Simulation summary

* ordered Hf$_{0.5}$Zr$_{0.5}$O$_2$ (space group Pc, no. 7), W$_{\mathrm{Hf}}$-Si$_{\mathrm{Hf}}$, polar orthorhombic phase, Hf and Zr in alternate (001) planes, charge -1, spin 3/2, about C1 symmetry, nucleus: Zr with 7 O at 2.05 to 2.28 Å, 3.42 Å from the atom with the most spin: DFT-HSE06 (remark: not checked against measurements) quadrupole coupling eQVzz/h of ⁹¹Zr 14.2 MHz, field-gradient asymmetry η 0.80
* monoclinic ZrO$_2$ (space group P2$_1$/c, no. 14), H$_{\mathrm{i}}$-Y$_{\mathrm{Zr}}$, charge -1, spin 1/2, about C1 symmetry, nucleus: Zr with 7 O at 2.03 to 2.29 Å, 3.32 Å from the atom with the most spin: PBEsol on HSE06 geometries (remark: not checked against measurements; this charge is never the stable one) quadrupole coupling eQVzz/h of ⁹¹Zr -21.1 MHz
* ZrSiO4 (space group I41/amd), Y on Zr's site, charge 0, spin 1/2, about C1 symmetry, nucleus: Zr with 8 O at 2.06 to 2.31 Å, 2.13 Å from the atom with the most spin: r²SCAN on HSE06 geometries (remark: the defect's images may have set the spin's place) quadrupole coupling eQVzz/h of ⁹¹Zr -23.0 MHz, net spin on the atom (in its Voronoi cell) -0.013 electrons
* monoclinic HfO$_2$, Zr$_{\mathrm{Hf}}$-Lu$_{\mathrm{Hf}}$, charge +1, spin 1, about C1 symmetry, nucleus: Zr with 7 O at 2.07 to 2.18 Å, part of the defect, 3.69 Å from the atom with the most spin: DD-PBE0 on HSE06 geometries quadrupole coupling eQVzz/h of ⁹¹Zr -36.4 MHz, net spin on the atom (in its Voronoi cell) -0.021 electrons